First-principles data

triclinic Ba<sub>8</sub>Zn<sub>3</sub>HgAs<sub>2</sub>P<sub>6</sub> (space group P1, no. 1) was studied in r²SCAN (remark: doubtful: it includes the strain energy of another functional's geometry), where its energy of mixing from Ba4Hg2AsP3 and Ba4Zn2AsP3 in the P1 structure equals 3.637 meV/atom.